crystal; symmetry; case; functional; remark; surface energy [J/m²]
Zr4ZnO2; Cmcm; (130) surface; r2SCAN; -; 1.52
CuCrAs2Se6; C2; (110) facet; r2SCAN+rVV10; perhaps lowered by a distortion; 0.32
ScIrAl5; P4/mmm; (001) facet; r2SCAN; -; 1.46
Ni2Al; P-3m1; (01-12) facet, spin-unpolarized; r2SCAN; -; 2.04
Bi11MnF36; C2; (001) facet; r2SCAN; -; 0.33
Ag2MgO4; I4_1/amd; (105) facet; r2SCAN+U+rVV10; may be polar; 0.99
Fe6CoGe; R-3m; (01-18) surface; r2SCAN; -; 2.17
AlV2O4; Fd-3m; (312) surface; r2SCAN; -; 2.14
Ba9Y2Si6O24; R-3; (01-15) facet; r2SCAN; perhaps lowered by a distortion; 0.94
Y2Ni12Sb7; P-6; (10-10) facet, spin-unpolarized; r2SCAN; -; 0.79
cubic Laves phase LaAl2; -; (110) facet; r2SCAN+rVV10; -; 1.33
Zr4TiSiSb2; I4/mcm; (210) facet; PBEsol; -; 1.79
CuPd5S8; F-43m; (211) facet; r2SCAN; -; 0.68
Ta2WOs; Fm-3m; (211) facet; r2SCAN; -; 3.49
Sc4TaRu5; P4/mmm; (215) facet; r2SCAN+rVV10; -; 2.69
CeHf3O8; P-1; (11-2) surface; r2SCAN; -; 1.05
SrIr4In2Ge4; I-42m; (211) surface; r2SCAN; may be polar; 1.40
AgCd2AlSe4; I-42m; (110) surface; r2SCAN; -; 0.40
Ca7Ga3N2; Cmmm; (100) facet; r2SCAN; -; 0.70
Ti6ON2; Pnnm; (001) surface; r2SCAN; -; 2.57
Ca4Ni2CuC5; C2/m; (111) facet, spin-unpolarized; r2SCAN; -; 0.95
RbZn4(BO3)3; P2/c; (10-1) facet; r2SCAN; perhaps lowered by a distortion; 0.64
LaFe2AsN; Cmcm; (110) facet; r2SCAN; -; 1.32
Cs2RuO4; Pnma; (102) facet; r2SCAN+rVV10; -; 0.32
ordered HgTe0.8S0.2; Imm2; (010) facet; r2SCAN+rVV10; -; 0.25
MgB12; Fm-3m; (110) facet; r2SCAN+rVV10; -; 2.44
La6Zn2O10(O2); Cm; (221) facet; r2SCAN; -; 0.79
SrAl5; P6/mmm; (11-20) facet; r2SCAN+rVV10; -; 1.03
PrIr2Zn4; P4_2/mnm; (211) facet; r2SCAN; -; 1.29
Cu11In9; P2/m; (010) facet; r2SCAN; -; 0.93
CsLiZnTe2; I-4m2; (116) surface; r2SCAN+rVV10; -; 0.37
Zr4Pd2O; Fd-3m; (100) surface; r2SCAN+rVV10; -; 2.12